Computed values

Calculations on the elementary step SiH2N(CH3)2* + * → SiHN(CH3)2* + H* on NiSi2(111) with Si termination with harmonic transition-state theory on r2SCAN+rVV10//rev-vdW-DF2 (remark: the same calculation in rev-vdW-DF2 missed its lab check on barriers) yield a log10 of the forward rate constant in s⁻¹ at 200 °C of 6.9, a log10 of the forward rate constant in s⁻¹ at 300 °C of 8.0, a log10 of the forward rate constant in s⁻¹ at 400 °C of 8.8 and a lg(k_rev/s⁻¹) at 300 °C, site-normalised, unit coverages of 5.6.
Calculations on the reaction CH3CH(CH3)CH3* → CH3CH(CH2)CH3* + H* on Al/Co-terminated CoAl(110) with harmonic transition-state theory on RPBE//rev-vdW-DF2 (remark: the reactant is unbound in this method, so this means little) yield a log10 of the forward rate constant in s⁻¹ at 200 °C of 4.5, a log10 of the forward rate constant in s⁻¹ at 300 °C of 5.9 and a log10 of the forward rate constant in s⁻¹ at 400 °C of 6.8.
Calculations on the reaction CH3C(CH2)C(CH2)(CH3)O* → dmbd* + O* on Ru(0001) (dmbd: 2,3-dimethylbutadiene) with harmonic transition-state theory on RPBE//rev-vdW-DF2 yield a log10 of the forward rate constant in s⁻¹ at 200 °C of 7.9, a log10 of the forward rate constant in s⁻¹ at 300 °C of 8.8, a log10 of the forward rate constant in s⁻¹ at 400 °C of 9.5 and a lg(k_rev/s⁻¹) at 300 °C, site-normalised, unit coverages of -2.0.
With harmonic transition-state theory on r2SCAN+rVV10//rev-vdW-DF2, we obtain for the reaction CH2C(CH)NH2* → CH2C(C)NH2* + H* on Mo/N-terminated β-Mo2N(001) (remark: the same calculation in rev-vdW-DF2 missed its lab check on barriers; the program warned about an electronic state) a log10 of the forward rate constant in s⁻¹ at 200 °C of 10.4, a log10 of the forward rate constant in s⁻¹ at 300 °C of 10.9, a log10 of the forward rate constant in s⁻¹ at 400 °C of 11.2 and a lg(k_rev/s⁻¹) at 300 °C, site-normalised, unit coverages of 9.3.
Calculations on the reaction Zr(CH3)* → Zr* + CH3* on Si-terminated ZrSi2(021) (axes c < a < b) with harmonic transition-state theory on rev-vdW-DF2 (remark: this method missed its lab check on barriers; an earlier saddle may be higher) yield a log10 of the forward rate constant in s⁻¹ at 200 °C of 9.0, a log10 of the forward rate constant in s⁻¹ at 300 °C of 9.4, a log10 of the forward rate constant in s⁻¹ at 400 °C of 9.7 and a lg(k_rev/s⁻¹) at 300 °C, site-normalised, unit coverages of 7.2.
With harmonic transition-state theory on rev-vdW-DF2, we obtain for the reaction CH* → C* + H* on Al-terminated Al3Ti(110) (remark: this method missed its lab check on barriers) a log10 of the forward rate constant in s⁻¹ at 200 °C of 1.5, a log10 of the forward rate constant in s⁻¹ at 300 °C of 3.6, a log10 of the forward rate constant in s⁻¹ at 400 °C of 5.0 and a lg(k_rev/s⁻¹) at 300 °C, site-normalised, unit coverages of 9.7.
With harmonic transition-state theory on rev-vdW-DF2, we obtain for the reaction Al(acac)(CH3)* → Al(CH3)* + acac* on Rh(211) (acac: acetylacetonate) (remark: this method missed its lab check on barriers; DFT didn't follow the whole path) a log10 of the forward rate constant in s⁻¹ at 200 °C of 0.8, a log10 of the forward rate constant in s⁻¹ at 300 °C of 3.1, a log10 of the forward rate constant in s⁻¹ at 400 °C of 4.7 and a lg(k_rev/s⁻¹) at 300 °C, site-normalised, unit coverages of 5.0.
With harmonic transition-state theory on rev-vdW-DF2, we obtain for the reaction Al(CH3CH(CH2)CH3)(acac)* → Al(CH3CH(CH2)CH3)* + acac* on Al/Sc-terminated Al3Sc(111) (acac: acetylacetonate) (remark: this method missed its lab check on barriers; DFT didn't follow the whole path) a log10 of the forward rate constant in s⁻¹ at 200 °C of 7.5, a log10 of the forward rate constant in s⁻¹ at 300 °C of 8.5, a log10 of the forward rate constant in s⁻¹ at 400 °C of 9.1 and a lg(k_rev/s⁻¹) at 300 °C, site-normalised, unit coverages of 8.5.
Calculations on the reaction W(N(CH3)2)2* + H* → W(N(CH3)2)* + HN(CH3)2* on Si-terminated tetragonal WSi2(112) with harmonic transition-state theory on RPBE//rev-vdW-DF2 (remark: only an estimate, as no saddle converged) yield a 200 °C forward rate constant per site at unit coverages, log10(k/s⁻¹) of 1.9, a 300 °C forward rate constant per site at unit coverages, log10(k/s⁻¹) of 4.1, a 400 °C forward rate constant per site at unit coverages, log10(k/s⁻¹) of 5.7 and a lg(k_rev/s⁻¹) at 300 °C, site-normalised, unit coverages of 2.7.
With harmonic transition-state theory on rev-vdW-DF2, we obtain for dissociation of adsorbed SiFI2 into SiFI* and I* on Si-terminated t-MoSi2(112) (tetragonal) (remark: this method missed its lab check on barriers) a log10 of the forward rate constant in s⁻¹ at 200 °C of 12.0, a log10 of the forward rate constant in s⁻¹ at 300 °C of 12.1, a log10 of the forward rate constant in s⁻¹ at 400 °C of 12.2 and a lg(k_rev/s⁻¹) at 300 °C, site-normalised, unit coverages of 9.5.
With harmonic transition-state theory on optB88-vdW//rev-vdW-DF2, we obtain for the elementary step CH2OH* + * → CHOH* + H* on Al3Ta(110) with Al termination (remark: the same calculation in rev-vdW-DF2 missed its lab check on barriers) a log10 of the forward rate constant in s⁻¹ at 200 °C of -3.2, a log10 of the forward rate constant in s⁻¹ at 300 °C of -0.5, a log10 of the forward rate constant in s⁻¹ at 400 °C of 1.5 and a lg(k_rev/s⁻¹) at 300 °C, site-normalised, unit coverages of 8.1.
Calculations on the reaction SiI2OH* → SiI2* + OH* on Si-terminated Mo3Si(110) with harmonic transition-state theory on r2SCAN+rVV10//rev-vdW-DF2 (remark: the same calculation in rev-vdW-DF2 missed its lab check on barriers) yield a log10 of the forward rate constant in s⁻¹ at 200 °C of 1.4, a log10 of the forward rate constant in s⁻¹ at 300 °C of 3.3, a log10 of the forward rate constant in s⁻¹ at 400 °C of 4.7 and a lg(k_rev/s⁻¹) at 300 °C, site-normalised, unit coverages of 7.5.
Calculations on the reaction MoHO2F* + H* → MoO2F* + H2* on the Mo(110) surface with harmonic transition-state theory on r2SCAN+rVV10//rev-vdW-DF2 (remark: the same calculation in rev-vdW-DF2 missed its lab check on barriers; only an estimate, as no saddle converged) yield a 200 °C forward rate constant per site at unit coverages, log10(k/s⁻¹) of -4.4, a 300 °C forward rate constant per site at unit coverages, log10(k/s⁻¹) of -1.2, a 400 °C forward rate constant per site at unit coverages, log10(k/s⁻¹) of 1.1 and a lg(k_rev/s⁻¹) at 300 °C, site-normalised, unit coverages of 6.0.
With harmonic transition-state theory on r2SCAN+rVV10//rev-vdW-DF2, we obtain for the reaction Al(iPr-amd)I* → AlI* + iPr-amd* on Al/Ni-terminated NiAl(110) (iPr-amd: N,N'-diisopropylacetamidinate) (remark: the same calculation in rev-vdW-DF2 missed its lab check on barriers; a bond is so stretched that an adsorbate may be little more than its pieces; the saddle has no imaginary mode on a rigid slab; the barrier may be far too high, as the path may not begin at the reactant's lowest pose; DFT didn't follow the whole path) a log10 of the forward rate constant in s⁻¹ at 200 °C of -2.1, a log10 of the forward rate constant in s⁻¹ at 300 °C of 0.2 and a log10 of the forward rate constant in s⁻¹ at 400 °C of 1.8.
With harmonic transition-state theory on r2SCAN+rVV10//rev-vdW-DF2, we obtain for the reaction CH3O* → HCHO* + H* on Co(0001) (remark: the same calculation in rev-vdW-DF2 missed its lab check on barriers) a log10 of the forward rate constant in s⁻¹ at 200 °C of 4.4, a log10 of the forward rate constant in s⁻¹ at 300 °C of 5.9, a log10 of the forward rate constant in s⁻¹ at 400 °C of 6.9 and a lg(k_rev/s⁻¹) at 300 °C, site-normalised, unit coverages of 8.9.
Calculations on the elementary step CHCHCHCHCH* + * → CHCHCCHCH* + H* on Ni(111) with harmonic transition-state theory on r2SCAN+rVV10//rev-vdW-DF2 (remark: the same calculation in rev-vdW-DF2 missed its lab check on barriers) yield a log10 of the forward rate constant in s⁻¹ at 200 °C of 11.8, a log10 of the forward rate constant in s⁻¹ at 300 °C of 12.1, a log10 of the forward rate constant in s⁻¹ at 400 °C of 12.2 and a lg(k_rev/s⁻¹) at 300 °C, site-normalised, unit coverages of 8.7.
With harmonic transition-state theory on r2SCAN+rVV10//rev-vdW-DF2, we obtain for the decomposition of chemisorbed or physisorbed SiH3CH2CHCH2 to surface-bound SiH2CH2CHCH2 and H on Ni/Si-terminated NiSi(111) (remark: the same calculation in rev-vdW-DF2 missed its lab check on barriers) a log10 of the forward rate constant in s⁻¹ at 200 °C of 10.6, a log10 of the forward rate constant in s⁻¹ at 300 °C of 10.8, a log10 of the forward rate constant in s⁻¹ at 400 °C of 10.9, a lg(k_rev/s⁻¹) at 300 °C, site-normalised, unit coverages of 1.6 and a log10 of the reactive sticking coefficient at 300 °C of 0.0.
Calculations on the reaction SiH3OH* → SiH2OH* + H* on Ru/Si-terminated CsCl-type RuSi(110) with harmonic transition-state theory on optB88-vdW//rev-vdW-DF2 (remark: the same calculation in rev-vdW-DF2 missed its lab check on barriers; it probably has a faster way to split) yield a log10 of the forward rate constant in s⁻¹ at 200 °C of 10.1, a log10 of the forward rate constant in s⁻¹ at 300 °C of 10.7, a log10 of the forward rate constant in s⁻¹ at 400 °C of 11.1, a lg(k_rev/s⁻¹) at 300 °C, site-normalised, unit coverages of 10.2 and a log10 of the reactive sticking coefficient at 300 °C of 0.0.
Calculations on the reaction Ti(CH3CH(CH2)CH3)(N(CH3)2)2Cl* → Ti(N(CH3)2)2Cl* + CH3CH(CH2)CH3* on Al-terminated γ-TiAl(110) with harmonic transition-state theory on optB88-vdW//rev-vdW-DF2 (remark: the same calculation in rev-vdW-DF2 missed its lab check on barriers; the program warned about an electronic state) yield a log10 of the forward rate constant in s⁻¹ at 200 °C of 8.7, a log10 of the forward rate constant in s⁻¹ at 300 °C of 9.6, a log10 of the forward rate constant in s⁻¹ at 400 °C of 10.2 and a lg(k_rev/s⁻¹) at 300 °C, site-normalised, unit coverages of 4.2.
With harmonic transition-state theory on r2SCAN+rVV10//rev-vdW-DF2, we obtain for the reaction cyclo[CH(O)CH2CHCHCHCH2CH2CH]* + O* → cyclo[CH(O)CH2CHCHCHCHCH2CH]* + OH* on Cu(111) (remark: the same calculation in rev-vdW-DF2 missed its lab check on barriers) a 200 °C forward rate constant per site at unit coverages, log10(k/s⁻¹) of 7.6, a 300 °C forward rate constant per site at unit coverages, log10(k/s⁻¹) of 8.6, a 400 °C forward rate constant per site at unit coverages, log10(k/s⁻¹) of 9.3 and a lg(k_rev/s⁻¹) at 300 °C, site-normalised, unit coverages of 3.7.
Calculations on the splitting of cyclo[C(CH2CH3)CH2CH2CH2CH2] into cyclo[C(CH2CH3)CH2CH2CH2CH] and atomic hydrogen on silicon-terminated IrSi(011) (all species adsorbed, axes b < a < c) with harmonic transition-state theory on r2SCAN+rVV10//rev-vdW-DF2 (remark: the same calculation in rev-vdW-DF2 missed its lab check on barriers) yield a log10 of the forward rate constant in s⁻¹ at 200 °C of 3.6, a log10 of the forward rate constant in s⁻¹ at 300 °C of 5.3, a log10 of the forward rate constant in s⁻¹ at 400 °C of 6.5 and a lg(k_rev/s⁻¹) at 300 °C, site-normalised, unit coverages of 6.8.
With harmonic transition-state theory on r2SCAN+rVV10//rev-vdW-DF2, we obtain for the reaction TaBr5* + SiH3* → TaBr4* + SiH3Br* on the Si-terminated TaSi2(10-12) surface (remark: the same calculation in rev-vdW-DF2 missed its lab check on barriers; a lower path, on which other bonds change too, may exist; the barrier may be far too high, as the path may not begin at the reactant's lowest pose; only an estimate, as no saddle converged) a 200 °C forward rate constant per site at unit coverages, log10(k/s⁻¹) of -3.4, a 300 °C forward rate constant per site at unit coverages, log10(k/s⁻¹) of -0.5, a 400 °C forward rate constant per site at unit coverages, log10(k/s⁻¹) of 1.5 and a lg(k_rev/s⁻¹) at 300 °C, site-normalised, unit coverages of 1.7.
Calculations on the elementary step NH2NH* + * → NH2N* + H* on W(110) with harmonic transition-state theory on RPBE//rev-vdW-DF2 yield a log10 of the forward rate constant in s⁻¹ at 200 °C of 3.3, a log10 of the forward rate constant in s⁻¹ at 300 °C of 5.1, a log10 of the forward rate constant in s⁻¹ at 400 °C of 6.4 and a lg(k_rev/s⁻¹) at 300 °C, site-normalised, unit coverages of -1.8.
Calculations on the elementary step Co(CH2CHCH2)* + * → Co(CH2CHCH)* + H* on CoSi2(111) with Si termination with harmonic transition-state theory on optB88-vdW//rev-vdW-DF2 (remark: the same calculation in rev-vdW-DF2 missed its lab check on barriers) yield a log10 of the forward rate constant in s⁻¹ at 200 °C of -0.5, a log10 of the forward rate constant in s⁻¹ at 300 °C of 1.7, a log10 of the forward rate constant in s⁻¹ at 400 °C of 3.2 and a lg(k_rev/s⁻¹) at 300 °C, site-normalised, unit coverages of 5.7.